According to PET-OMat corrected by r²SCAN+rVV10, by classical dynamics at 300 K, Na3DyCl6 (C2) (temperature: 1200) has a linear thermal expansion at 300 K in dynamics under a potential corrected by DFT of 40.6 10⁻⁶/K.